Zn2SO (P-4m2) by DFT-PBEsol (remark: doubtful: the cell and its end members may not have kept one structure) -> excess enthalpy over a mechanical mixture of F-43m ZnS and F-43m ZnO 97.41 meV/atom